Calculations on LiPd$_{2}$ScTe$_{2}$ (P$\bar{4}$m2) with r²SCAN+rVV10 yield a rigidity modulus of 31 GPa and an elastic modulus (E) of 83 GPa.

Calculations on Ca$_{2}$O$_{9}$Ti$_{5}$ (P$\bar{1}$) with r²SCAN+U yield a rigidity modulus of 87 GPa and an elastic modulus (E) of 223 GPa.

With PBEsol, we obtain for As$_{12}$Sn$_{10}$Sr$_{7}$ (P2/m) a rigidity modulus of 30 GPa and an elastic modulus (E) of 75 GPa.

Calculations on NbO$_{3}$Tl (P4mm) with PBEsol yield a rigidity modulus of 29 GPa and an elastic modulus (E) of 76 GPa.

With r2SCAN, we obtain for ordered In$_{0.5}$Ga$_{0.5}$S (P2$_{1}$/m) a rigidity modulus of 15 GPa and an elastic modulus (E) of 36 GPa.

Calculations on O$_{6}$WY$_{2}$ (P321) with r2SCAN yield a rigidity modulus of 31.8 GPa and an elastic modulus (E) of 86.4 GPa.

With r2SCAN, we obtain for Tc2P (Pnma) a rigidity modulus of 163 GPa and an elastic modulus (E) of 408 GPa.

With PBEsol, we obtain for Si$_{3}$Ta$_{4}$V (I4/mcm) a rigidity modulus of 124 GPa and an elastic modulus (E) of 315 GPa.

Calculations on Al$_{9}$Co$_{2}$La (P6/mmm) with r2SCAN yield a rigidity modulus of 60 GPa and an elastic modulus (E) of 149 GPa.

Calculations on HoPt (Pnma) with r2SCAN yield a rigidity modulus of 37 GPa and an elastic modulus (E) of 100 GPa.

Calculations on Al$_{3}$Cd$_{2}$S$_{6}$ (I$\bar{4}$3m) with r²SCAN+rVV10 yield a rigidity modulus of 14 GPa and an elastic modulus (E) of 36 GPa.

With r2SCAN, we obtain for Hf$_{4}$N$_{9}$RbTa$_{2}$ (P$\bar{1}$) a rigidity modulus of 39 GPa and an elastic modulus (E) of 100 GPa.

Calculations on C$_{40}$Si$_{39}$Ti (Cm) with r2SCAN yield a rigidity modulus of 192 GPa and an elastic modulus (E) of 448 GPa.

Calculations on CaGa$_{2}$Pd$_{2}$ (I4/mmm) with r2SCAN yield a rigidity modulus of 27 GPa and an elastic modulus (E) of 73 GPa.

With r2SCAN, we obtain for NaRuO3 (Pnma) a rigidity modulus of 98 GPa and an elastic modulus (E) of 244 GPa.

Calculations on GaGeNb (Cmcm) with r2SCAN yield a rigidity modulus of 96 GPa and an elastic modulus (E) of 236 GPa.

Calculations on CdFPSr (P4/nmm) with r²SCAN+rVV10 yield a rigidity modulus of 33 GPa and an elastic modulus (E) of 84 GPa.

With r²SCAN+rVV10, we obtain for Al$_{3}$O$_{8}$Rb$_{3}$Ti (Pnma) a rigidity modulus of 34 GPa and an elastic modulus (E) of 85 GPa.

Calculations on Ca2NiPd2 (Immm) with r2SCAN yield a rigidity modulus of 31 GPa and an elastic modulus (E) of 83 GPa.

With r²SCAN+rVV10, we obtain for InS$_{2}$Sb$_{2}$Se$_{4}$Zn (P2$_{1}$/m) a rigidity modulus of 11 GPa and an elastic modulus (E) of 30 GPa.

Calculations on Fe3Co8Ni12B6 (Fm-3m) with r2SCAN yield a rigidity modulus of 106 GPa and an elastic modulus (E) of 276 GPa.

Calculations on ClI$_{2}$NaY$_{2}$ (I4/mmm) with r²SCAN+rVV10 yield a rigidity modulus of 13 GPa and an elastic modulus (E) of 33 GPa.

Calculations on NSc$_{3}$Zn$_{3}$ (Fd$\bar{3}$m) with r2SCAN yield a rigidity modulus of 84 GPa and an elastic modulus (E) of 202 GPa.

With r2SCAN, we obtain for GeSiTa (P4/nmm) a rigidity modulus of 121 GPa and an elastic modulus (E) of 294 GPa.